DFT results

r²SCAN run on elpasolite Rb2NaYbF6 (remark: the magnetic order is undecided) finished: magnetic moment per atom = 0.10 μB/atom